Task: estimate the vdW-DF2 result for BePb₃S₄ (I-42m, #121).
Answer: calculated smallest direct gap 0.418 eV